Calculated properties

Cu₂S₂TeZr [C2/m, No. 12], hole transport by r2SCAN with spin–orbit coupling (remark: The undoped crystal's own electrons and holes change the coefficient by 10 μV/K or more up to 10¹⁹ per cm³ at 600 K and up to 10¹⁹ at 900 K, and the second set's often at heavier doping and lower temperature too. Those values hang on the gap, and on giving electrons and holes the same relaxation time. r2SCAN usually makes a gap too narrow. HSE06 gives these bands a gap of 0.65 eV) => thermopower at 600 K for a doping level of 1e+18 cm⁻³ 177 uV/K, thermopower at 600 K for a doping level of 1e+19 cm⁻³ 257 uV/K, thermopower at 600 K for a doping level of 1e+20 cm⁻³ 114 uV/K
B₂CrO₆Sc [R-3, No. 148] by r2SCAN+U => net spin moment 0.3 μB per atom
CrMnO₆Y₂ [P2₁/c, No. 14] by r2SCAN+U and HSE06 => highest infrared-active longitudinal optical mode frequency 712 cm-1
O₃SrTc [Pnma, No. 62] by r²SCAN => cell volume per atom 12 Å3/atom
CaF₁₂Nb₂ [C2, No. 5] by r2SCAN and r2SCAN+rVV10 => refractive index for light polarized at θ = 21° from z and φ = 0° from x 1.500, refractive index nb (E ∥ b) 1.506, refractive index for light polarized at θ = 69° from z and φ = 180° from x 1.507
MoMn2P12 [C2/c], at 300 K by r²SCAN => κ_lat (a axis) 30 W/m-K, phonon thermal conductivity along b 31 W/m-K, c-axis phonon thermal conductivity kph 26 W/m-K
BaCu₇K₃S₆ [C2/m, No. 12] by r²SCAN => highest lattice vibrational frequency 395 cm-1, highest LO phonon frequency at Γ 395 cm-1, average phonon wavenumber 161 cm-1, Debye characteristic temperature from the first moment of the phonon spectrum 309 K, width of the widest forbidden frequency range between phonon bands 51 cm-1, energy of zero-point lattice vibrations 29.9 meV per atom
O₁₂RuY₆ [R-3, No. 148] by r²SCAN => rms thermal displacement of Y atoms parallel to c at 298 K 0.068 angstrom, rms vibrational amplitude of yttrium in a direction perpendicular to c at 298 K 0.070 angstrom, rms thermal displacement of Ru atoms parallel to c at 298 K 0.057 angstrom, rms vibrational amplitude of ruthenium in a direction perpendicular to c at 298 K 0.058 angstrom, rms thermal displacement of O atoms parallel to c at 298 K 0.078 angstrom, rms vibrational amplitude of oxygen in a direction perpendicular to c at 298 K 0.084 angstrom